First-principles data

Mo-site-doped 2H-MoS2 (P63/mmc) with an atomic ratio Fe/(Mo + Fe) of 4.17% (7.7×10²⁰ cm⁻³), bulk layered crystal, periodic array of neutral dopants, at the undoped r2SCAN+rVV10 lattice, site symmetry mm2, no spin-orbit coupling | LAK on r2SCAN+rVV10 geometries (remark: not checked against measurements; another form is close in energy, and other methods may prefer it) | calculated mean energy of the minority-spin Fe d level in the gap (above the valence band edge): 0.980 eV | calculated bottom of the minority-spin Fe d level in the gap (above the valence band edge): 0.55 eV | calculated top of the minority-spin Fe d level in the gap (above the valence band edge): 1.14 eV | filling of the minority-spin Fe d level in the gap: 0.0 % | share on Fe of the minority-spin Fe d level in the gap: 45 %